DFT results

the gas-phase dissociative ionization e⁻ + HiPr-amd → CH3CHNHC(CH3)NCH(CH3)2 + CH3⁺ + 2 e⁻, parent molecule: N,N'-diisopropylacetamidine | ωB97M-V//ωB97X-D3(BJ) | thermochemical threshold at 0 K: 13.22 eV
the gas-phase dissociative electron attachment e⁻ + NF2Br → NF2⁻ + Br | ωB97M-V//ωB97X-D3(BJ) (remark: not checked against measurements) | thermochemical threshold at 0 K: -0.16 eV